DFT results

Q: What does r2SCAN give for Zr2Rh4Pd2B (space group #139)?
A: The real part ε_1 of the complex permittivity for 633 nm light is 9.4 and the imaginary part of the relative permittivity at 633 nm is 28.

Task: estimate the r²SCAN+U shifted to the HSE06 gap result for Na2NiF5 (space group #15).
Answer: index of refraction for c-polarized light (589 nm) 1.44, refractive index n along [010] at λ = 589 nm 1.54 and n(589 nm) for E ⊥ bc 1.55

Task: estimate the r2SCAN result for MnAg2Au6 (space group #12).
Answer: formation energy per atom -0.1 eV atom⁻¹

Task: estimate the r2SCAN result for KAg3Mg4F12 (space group Im-3).
Answer: computed energy gap 3.1 eV